Computed values

Crystal; Space group; Method; Real part of the dielectric function at 633 nm; Imaginary part of the dielectric constant at a wavelength of 633 nm
Fr2Rb2CuO2; C2/m; r²SCAN+rVV10; 1.8; 1.0